Formula; System; Functional; Remark; Core-level N 1s binding-energy shift (relative to N bonded to 2 C and Sn in gaseous Sn(NMe2)4) [eV]
amorphous SiO2 surface at a coverage of 4.1 OH per nm²; "N atom (in a molecule with no bond to the surface; bonded to 2 C and Sn; accepting an H bond from O) of intact adsorbed Sn(NMe2)4, adsorbed at an areal density of 0.69/nm²"; PBEsol ΔSCF on r²SCAN+rVV10 geometries; "not checked against measurements; one small patch, and a learned potential made the glass; the surface is metastable, as it has a lower form; at best metastable, as a reacted form is lower"; 1.29